formula	symmetry	system	functional	remark	result
diffusion of the Al self-interstitial along the Σ5 (310)[001] symmetric tilt grain boundary in L12 Al3Sc	-	-	PBEsol	not checked against measurements; may depend on the cell's width	migration barrier (along [1-30]) 1.76 eV; migration barrier in the easiest direction minus the bulk's -0.02 eV; migration barrier in the easiest direction minus the bulk's, plus the segregation energy -2.42 eV
ZrN	Fm-3m	Ru migration by the vacancy mechanism, on Zr's site, paired with a vacancy of Zr	optB86b-vdW on r²SCAN geometries	not checked against measurements; a lower path may be missing; activation energies built on it missed their lab check	migration barrier (in all three dimensions) 2.87 eV; top of the highest hop in which the guest moves (above the lowest guest-vacancy pair) 2.87 eV
vacancy on the hcp Ru(11-20) surface	-	without surface reconstruction	RPBE	the same calculation in r2SCAN missed its lab check on pure metals' adatoms; uses lower magnetic states in which it wasn't relaxed; this ideal face wouldn't be stable in equilibrium	migration barrier (along [001]) 0.77 eV; activation energy of diffusion, formation plus migration (along [001]) 1.01 eV; migration barrier (across [001]) 1.48 eV; activation energy of diffusion, formation plus migration (across [001]) 1.72 eV
wurtzite gallium nitride	P63mc	Zn–vacancy pair moving on the Ga sublattice, path: the lowest for long-range travel within one plane, charge -4	HSE06	the pair may not be bound; not checked against measurements	migration barrier 2.27 eV
orthorhombic HfO2 (hafnium oxide)	Pca21	Al_{i} diffusion, path: the lowest for long-range travel along one line, charge +1	HSE06	not checked against measurements	migration barrier 2.19 eV; migration volume (positive if pressure raises the barrier) 6.8 Å³; slope of the migration barrier with tensile biaxial strain in the (001) plane -150 meV/%; slope of the migration barrier with tensile strain under uniaxial stress along [100] -142 meV/%
orthorhombic MoN (molybdenum mononitride)	Pnma	Ag_{i} diffusion, cell edges ordered b < c < a	optB86b-vdW on r²SCAN geometries	not checked against measurements; the perfect host can distort, which makes this less sure	migration barrier (along [010]) 2.87 eV; migration barrier (within the (001) plane) 3.48 eV; migration barrier (in all three dimensions) 3.31 eV; solution energy at the highest saddle (against bulk Ag) 12.25 eV; energy of the true interstitial above the lowest form, where it takes a host atom's site 2.00 eV; migration barrier as a true interstitial, never resting on a host atom's site 1.48 eV
α-titanium	P63/mmc	F_{i} diffusion, path: the lowest for long-range travel	RPBE	-	migration barrier 1.20 eV
alpha-quartz germanium dioxide	-	As_{i} diffusion, path: the lowest for long-range travel along one line, charge +3	HSE06	not checked against measurements	migration barrier 0.98 eV
bcc tantalum	-	Mn–vacancy pair moving on the Ta sublattice, path: the lowest for long-range travel	PBEsol	-	migration barrier 1.62 eV
c-boron nitride	-	H_{i} diffusion, path: the lowest for long-range travel, charge +1	r2SCAN	not checked against measurements	migration barrier 0.38 eV; migration volume (positive if pressure raises the barrier) -1.7 Å³; slope of the migration barrier with tensile biaxial strain in the (001) plane (minimum over orientations) 44 meV/%; slope of the migration barrier with tensile biaxial strain in the (001) plane (maximum over orientations) 102 meV/%; slope of the migration barrier with tensile strain under uniaxial stress along [110] (minimum over orientations) 22 meV/%; slope of the migration barrier with tensile strain under uniaxial stress along [110] (maximum over orientations) 66 meV/%
bixbyite In2O3	Ia-3	Mg migration by the vacancy mechanism, path: the lowest for long-range travel, on In's site, paired with a vacancy of In, charge -4	HSE06	the pair may not be bound; not checked against measurements	migration barrier 1.98 eV
diffusion of the Ru vacancy along the Σ5 (210)[001] symmetric tilt grain boundary in CsCl-type RuAl	-	-	r2SCAN	not checked against measurements	migration barrier (along [001]) 1.43 eV; migration barrier (along [1-20]) 2.30 eV; migration barrier in the easiest direction minus the bulk's -0.67 eV; migration barrier in the easiest direction minus the bulk's, plus the segregation energy -1.15 eV
cubic yttrium oxide	Ia-3	F_{i} diffusion, path: the lowest for long-range travel, charge -1	HSE06	not checked against measurements	migration barrier 1.89 eV
cubic WN (tungsten mononitride)	Pm-3m	Ru_{i} diffusion	optB86b-vdW on r²SCAN geometries	not checked against measurements; a lower path may be missing	migration barrier (in all three dimensions) 4.85 eV; solution energy at the highest saddle (against bulk Ru) 6.55 eV
fluorite calcium fluoride	-	H_{i} diffusion, path: the lowest for long-range travel, charge -1	r2SCAN	not checked against measurements	migration barrier 0.59 eV
cubic LuAl2	Fd-3m	Al_{i} defect	RPBE	the same calculation in r2SCAN missed its lab check on diffusion in compounds	migration barrier 0.13 eV; activation energy of diffusion, formation plus migration (stoichiometric crystal at 300 °C) 3.87 eV
diffusion of the Ti self-interstitial along the (131) twin boundary in C54 TiSi2	-	conventional cell with a the shortest and c the longest edge	r2SCAN	not checked against measurements; a path might leave an antisite behind	migration barrier (along [10-1]) 1.77 eV
orthorhombic NiSi (nickel monosilicide)	Pnma	nickel–silicon divacancy	r2SCAN	this method missed its lab check on diffusion in compounds	migration barrier (along a) 0.96 eV; activation energy of diffusion, formation plus migration (along a, stoichiometric crystal at 300 °C) 3.34 eV; migration barrier (along b) 0.91 eV; activation energy of diffusion, formation plus migration (along b, stoichiometric crystal at 300 °C) 3.29 eV
fcc platinum	-	N_{i} diffusion, path: the lowest for long-range travel	PBEsol	-	migration barrier 1.78 eV
cubic CoSi2 (cobalt disilicide)	Fm-3m	Ge_{i} diffusion	r2SCAN	not checked against measurements; a lower, disordered structure isn't counted	migration barrier (in all three dimensions) 3.06 eV; solution energy at the highest saddle (against bulk Ge) 5.11 eV
cubic Al (aluminum)	Fm-3m	B_{i} diffusion, path: the lowest for long-range travel	PBEsol	-	migration barrier 0.88 eV
tetragonal Zr2Si (dizirconium silicide)	I4/mcm	Zr_Si-V_Si pair	r2SCAN	this method missed its lab check on diffusion in compounds	migration barrier (along c) 2.26 eV; activation energy of diffusion, formation plus migration (along c, stoichiometric crystal at 300 °C) 7.64 eV; migration barrier counted from the lowest metastable state on its path (along c) 1.70 eV
diffusion of the Si self-interstitial along the coincidence interface of tetragonal WSi2(110) with Ti-terminated TiN(111)	-	matched at 4:9 surface cells, rotated by 0.2°, TiN strained by 1.2% and 0.4%	PBEsol	the same calculation in r2SCAN missed its lab check; an idealized interface	migration barrier (along [-111]) 0.86 eV; migration barrier (in the plane, perpendicular to [-111]) 0.86 eV; migration barrier in the easiest direction minus the bulk's 0.43 eV; migration barrier in the easiest direction minus the bulk's, plus the segregation energy -2.62 eV
alpha-germanium	-	Zr_{i} diffusion, path: the lowest for long-range travel, charge +2	PBEsol	-	migration barrier 1.59 eV
tetragonal Ta4N3	I4/mmm	vacancy-assisted Al migration, ordered alloy, substitutional on the Ta site, paired with a Ta vacancy	r2SCAN	not checked against measurements; activation energies built on it missed their lab check	migration barrier (within the (001) plane) 4.01 eV; upper bound on the migration barrier (in all three dimensions) 4.77 eV; top of the highest hop in which the guest moves (above the lowest guest-vacancy pair) 1.68 eV
tetragonal CuAl2 (copper dialuminide)	I4/mcm	vacancy-assisted Sn migration, Al-site substitutional–vacancy pair, vacancy also on the Al site	RPBE on r²SCAN geometries	not checked against measurements; an upper bound; activation energies built on it missed their lab check	migration barrier (within the (110) plane) 0.73 eV; upper bound on the migration barrier (in all three dimensions) 0.96 eV; top of the highest hop in which the guest moves (above the lowest guest-vacancy pair) 0.64 eV
cubic TiN (titanium nitride)	Fm-3m	Zn_{i} diffusion	r2SCAN	not checked against measurements	migration barrier (in all three dimensions) 1.31 eV; solution energy at the highest saddle (against bulk Zn) 10.59 eV
diffusion of the Co vacancy in bulk B20 CoSi	-	-	r²SCAN+rVV10	the same calculation in r2SCAN missed its lab check; the saddle's electronic state is unsure	migration barrier 3.46 eV
orthorhombic HfSi2 (hafnium disilicide)	Cmcm	Si_Hf-V_Hf pair	PBEsol	the same calculation in r2SCAN missed its lab check on diffusion in compounds; a lower path may exist	migration barrier (along a) 3.58 eV; activation energy of diffusion, formation plus migration (along a, stoichiometric crystal at 300 °C) 6.08 eV; migration barrier (along c) 3.75 eV; activation energy of diffusion, formation plus migration (along c, stoichiometric crystal at 300 °C) 6.25 eV; migration barrier counted from the lowest metastable state on its path (along c) 3.46 eV
cubic AlIr	Pm-3m	iridium–aluminum divacancy	RPBE	the same calculation in r2SCAN missed its lab check on diffusion in compounds; a lower path may exist	migration barrier 2.52 eV; migration barrier counted from the lowest metastable state on its path 2.27 eV
cubic TiRu	Pm-3m	vacancy-assisted Co migration, Ru-site substitutional–vacancy pair, vacancy also on the Ru site	r2SCAN	not checked against measurements; an upper bound; activation energies built on it missed their lab check	migration barrier (in all three dimensions) 4.17 eV; top of the highest hop in which the guest moves (above the lowest guest-vacancy pair) 3.27 eV
cubic TaC (tantalum carbide)	Fm-3m	Si_{i} diffusion	HSE06 on r²SCAN geometries	not checked against measurements; a hybrid on so coarse a k-mesh is unreliable in a metal	migration barrier (in all three dimensions) 3.11 eV